DFT results

LDA predicts that HfGeO<sub>4</sub> [I4<sub>1</sub>/a] (+2.4% biaxial strain in the (001) plane) has a theoretical band gap E<sub>g</sub> of 3.86 eV.

vdW-DF-cx predicts that YAgSSe [Cmm2] (+0.75% uniaxial strain along [010]) has a theoretical band gap E<sub>g</sub> of 0.94 eV.

Hartree-Fock gives B<sub>2</sub>PAs [P-4m2] a theoretical band gap E<sub>g</sub> of 7.50 eV.

WC gives Sr2In2O5 [I-42m] a theoretical band gap E<sub>g</sub> of 1.56 eV.

vdW-DF-cx predicts that AlNbO<sub>4</sub> [Pnc2] has a theoretical band gap E<sub>g</sub> of 3.09 eV.

PBE0 predicts that CaO<sub>3</sub> [Aea2] (+1.5% biaxial strain in the (001) plane, other dimensions held) has a theoretical band gap E<sub>g</sub> of 5.35 eV.

HSE06 predicts that Zn<sub>7</sub>S<sub>5</sub>Te<sub>2</sub> [R3m] has a theoretical band gap E<sub>g</sub> of 1.15 eV.

SG4 predicts that Ba3Lu2O7 [I4/mmm] (+2% biaxial strain in the (110) plane) has a theoretical band gap E<sub>g</sub> of 0.00 eV.

HSE06 predicts that EuAg<sub>2</sub>Zn<sub>2</sub> [I4/mmm] (on the lattice of CaAg2Zn2) has a theoretical band gap E<sub>g</sub> of 0.00 eV.

r2SCAN predicts that La<sub>3</sub>FeBi [R3m] (+2% biaxial strain in the (0001) plane, other dimensions held) has a theoretical band gap E<sub>g</sub> of 0.00 eV.

HISS predicts that CoB [P6<sub>3</sub>/mmc] (on the lattice of PtB) has a theoretical band gap E<sub>g</sub> of 0.00 eV. Experiment gives unstrained CoB (Pnma) a band gap of 0 eV (a metal, no gap).

evGW@r2SCAN predicts that Na<sub>3</sub>AuSe<sub>2</sub> [R-3c] has a theoretical band gap E<sub>g</sub> of 4.13 eV.

r2SCANh gives RbLiCdO<sub>2</sub> [C2/m] (+3% biaxial strain in the (001) plane, other dimensions held) a theoretical band gap E<sub>g</sub> of 2.34 eV.

HSE06 gives BaSrH3I [C2/m] a theoretical band gap E<sub>g</sub> of 2.97 eV.

HSE06 gives Al<sub>3</sub>BN<sub>3</sub>P [P3m1] a theoretical band gap E<sub>g</sub> of 2.40 eV.

mBEEF predicts that Ba<sub>3</sub>Sr<sub>5</sub>Pb<sub>16</sub> [Pm] has a theoretical band gap E<sub>g</sub> of 0.00 eV.